- Ga2S2Se (Cc): PBE ΔEf -0.67 eV atom⁻¹